According to r²SCAN+rVV10, a cluster of 6 Re atoms on the bare GaN(10-10) surface (remark: this method missed its lab check; reactions weren't searched for, so a lower one may exist) has an energy difference E(surface bonds broken) − E(lowest intact form) of -0.08 eV. According to r²SCAN+rVV10, monolayer MoSe2 with an adsorbed Mn_5 cluster (remark: this method missed its lab check; reactions weren't searched for, so a lower one may exist) has an energy difference E(surface bonds broken) − E(lowest intact form) of -2.14 eV. At the r²SCAN+rVV10 level, a 6-atom Mo cluster on clean Si0.5Ge0.5(100), p(2×2)-reconstructed with buckled dimers (remark: this method missed its lab check; reactions weren't searched for, so a lower one may exist) shows an energy difference E(surface bonds broken) − E(lowest intact form) of -1.22 eV. At the r²SCAN+rVV10 level, a 6-atom Mo cluster on TiN(111), with a full layer of NH in the places of the next N (remark: an idealized termination; this method missed its lab check; reactions weren't searched for, so a lower one may exist) shows an energy difference E(surface bonds broken) − E(lowest intact form) of -7.32 eV. At the r²SCAN+rVV10 level, the Co_3 cluster on the clean wurtzite ZnO(10-10) surface (remark: this method missed its lab check; reactions weren't searched for, so a lower one may exist) shows an energy difference E(surface bonds broken) − E(lowest intact form) of -0.52 eV. According to r²SCAN+rVV10, a 6-atom Al cluster on bare rutile TiO2(110) (remark: depends on the slab's thickness; this method missed its lab check; reactions weren't searched for, so a lower one may exist) has an energy difference E(surface bonds broken) − E(lowest intact form) of -2.50 eV. According to r²SCAN+rVV10, Fe_3/m-HfO2(-111) with 2.3 terminal OH/nm² and 2.3 bridging OH/nm² (remark: this method missed its lab check; reactions weren't searched for, so a lower one may exist) has an energy difference E(surface bonds broken) − E(lowest intact form) of -1.07 eV. At the r²SCAN+rVV10 level, a 2-atom W cluster on α-cristobalite SiO2(101) with 4.9 Si-CH3 per nm² (remark: this method missed its lab check; reactions weren't searched for, so a lower one may exist) shows an energy difference E(surface bonds broken) − E(lowest intact form) of -0.80 eV. According to PBEsol, a Cu cluster with 5 atoms on θ-TaN(0001), the next N sites being fully occupied by NH (remark: an idealized termination; the same calculation in r2SCAN+rVV10 missed its lab check; reactions weren't searched for, so a lower one may exist) has an energy difference E(surface bonds broken) − E(lowest intact form) of -0.45 eV. At the r²SCAN+rVV10 level, a cluster of 5 Re atoms on the bare GaAs(110) surface (remark: this method missed its lab check; reactions weren't searched for, so a lower one may exist) shows an energy difference E(surface bonds broken) − E(lowest intact form) of -4.21 eV.